r²SCAN gives a neutral La_Pd center (8-fold site) in La2Pd3Zn4Al in P-4m2, tetragonal (30 atoms per supercell, pure elements as reference) a defect formation energy of 2.21 eV. GGA-PBEsol gives the (110) surface of ZrPd2In in P4/mmm, tetragonal (7.2 Å thick film) a surface energy of 1.20 J/m2. LDA predicts that the (100) surface of Cs2PtF4Cl2 in I4/mmm, tetragonal (10.4 Å thick film) (remark: doubtful: it includes the strain energy of another functional's geometry) has a surface energy of 0.19 J/m2. r2SCAN+rVV10+SOC gives ordered MoS0.5Te0.25Se1.25 in Pm, monoclinic a theoretical band gap of 0.84 eV. r2SCAN+rVV10 predicts that the (110) surface of MnCu2In in Fm-3m, cubic (6.5 Å thick film) has a net moment of 1.04 μB/atom. EAM (force field) predicts that Ta2Ti3WMo10 in Pmmm has a volume of 16.2 Å³/atom. r2SCAN+D3(BJ) predicts that Ti3S5Te in P3m1 has a density of states within about 0.4 eV of the Fermi level of 0.350 states/eV per atom. DD-RSH-CAM predicts that Mg2MnIBr5 in Cm has a net moment of 0.56 μB/atom.